Cd(HCO₂)(OH) in Pmn2₁; r²SCAN; static dielectric constant: 6.8
hexagonal LiIO₃; the Bethe-Salpeter equation (on r2SCAN's bands); binding energy of the lowest singlet exciton by the Bethe-Salpeter equation: 1.209 eV; height of the first bright exciton above the lowest singlet: 56 meV; separation of the lowest singlet from the first that isn't dark: 56 meV; total oscillator strength of the first bright exciton: 2.22 per nm³; best-polarised oscillator strength of the first bright exciton: 3.3 per nm³; height of the lowest singlet exciton above the lowest triplet: 570.8 meV